First-principles data

tI32-BaGe3 by DFT-r2SCAN -> formation energy -0.33 eV per atom
HfZrTiNi4As4 (Pm) by DFT-r2SCAN (remark: metallic, and in good metals electrons carry most of the heat) -> bulk over shear modulus 2.13, longitudinal sound speed 5.38 km/s, transverse sound speed 2.89 km/s, mean sound speed 3.23 km/s, Debye temperature 385 K, minimum lattice thermal conductivity 1.0 W/(m K)
La4Ir (I4_1/amd) by DFT-r2SCAN -> bulk modulus 36 GPa
La2RuRh3Sb4 (P-4m2) by DFT-r2SCAN -> field gradient Vzz (La) 2.15 ×10²¹ V/m², field gradient's asymmetry (La) 0.46, quadrupole coupling size (La) 10.7 MHz, highest NQR line (La) 2.24 MHz, field gradient Vzz (Ru) -6.74 ×10²¹ V/m², field gradient's asymmetry (Ru) 0.00
TmMgSn (I4/mmm) by DFT-r2SCAN -> nearest neighbours (Mg–Sn) 3.06 Å, nearest neighbours (Tm–Sn) 3.08 Å
LaZrNi2As2 (P-3m1) by DFT-r2SCAN -> elastic constant (C11) 233 GPa, elastic constant (C12) 114 GPa, elastic constant (C13) 82.5 GPa, elastic constant (C33) 166 GPa, elastic constant (C44) 63.9 GPa, elastic constant (C14) 9.3 GPa
K4BiH (Cmcm) by r²SCAN+rVV10 -> quadrupole coupling size (H) 0.0075 MHz, highest NQR line (H) 0.0061 MHz
Mn2AuI8 (C2/m) by r²SCAN+U+rVV10 -> electrons per atom (filled shells, Mn 3d) 5.2, band centre from the Fermi level (filled shells, Mn 3d) -4.18 eV, electrons per atom (filled shells, Au 5d) 9.4, band centre from the Fermi level (filled shells, Au 5d) -4.47 eV, electrons per atom (filled shells, I 5p) 5.3, band centre from the Fermi level (filled shells, I 5p) -1.99 eV
Tl4Cu3F10 (I4/mmm) by r²SCAN+U -> volume 15.1 Å³ per atom
ordered Sr0.5Ca0.5Pd2 (F-43m) by DFT-r2SCAN -> states at the Fermi level per eV per atom of its element (Sr 4d) 0.22, states at the Fermi level per eV per atom of its element (Ca 3d) 0.13, states at the Fermi level per eV per atom of its element (Pd 4d) 0.35
Sr3Ag4In4 (Immm) by DFT-r2SCAN -> electrons per atom (filled shells, Ag 4d) 9.8, band centre from the Fermi level (filled shells, Ag 4d) -5.15 eV, electrons per atom (filled shells, In 5s) 1.4, band centre from the Fermi level (filled shells, In 5s) -5.44 eV, electrons per atom (filled shells, In 5p) 2.6, band centre from the Fermi level (filled shells, In 5p) -2.34 eV
C10H10N2O4 (P2_1/c) by r²SCAN+rVV10 -> electrons per atom (filled shells, C 2p) 2.5, band centre from the valence band top (filled shells, C 2p) -3.99 eV, electrons per atom (filled shells, H 1s) 0.7, band centre from the valence band top (filled shells, H 1s) -3.62 eV, electrons per atom (filled shells, O 2p) 4.4, band centre from the valence band top (filled shells, O 2p) -3.03 eV